Calculated properties

[GGA-PBE] CoOsSb4(110) slab (P2/m, No. 10), 11.3 Å film: DOS near EF (about ±0.2 eV) = 0.536 states/eV per atom
[r2SCAN meta-GGA] CrTi2Zr2N5(010) slab (Immm, No. 71), 6.5 Å film: workfunction = 2.96 eV
[PBE+D3(BJ)] AuMg3(0001) slab (P63/mmc, No. 194), 17.0 Å film (remark: doubtful: it includes the strain energy of another functional's geometry): surface energy γ = 1.19 J/m2
[GGA-PBEsol] PbSnOF2 (Pmmn), (100) surface, 15.9 Å film: average nearest-neighbor distance = 2.244 angstrom, slab thickness d between the centres of the outermost atoms = 15.33 angstrom, minimum distance between any two atoms = 2.093 angstrom
[PBEsol+D3(BJ)] Sn2SiGeO8 (Pm): effective mass of electrons = 0.21 m_0
[GGA-PBEsol] GaYSc8N10 (P2/m, No. 10): crystal density = 4.806 g/cm³, average nearest-neighbor distance = 2.223 angstrom, a-axis length = 5.505 angstrom, b-axis length = 3.177 angstrom, unit-cell edge length c = 13.16 angstrom, angle β between the conventional lattice vectors a and c = 98.67 °
[vdW-DF2] MoSe2, neutral Mo antisite on the Se site in a sheet, under -1% of biaxial strain in its plane, 36-atom cell: net spin magnetisation per cell = 2 μB, maximum atom-resolved spin moment = 1.605 μB
[r2SCAN meta-GGA] Pt5Co3GeSi7 (Pm, No. 6): ΔEf = -0.58 eV atom⁻¹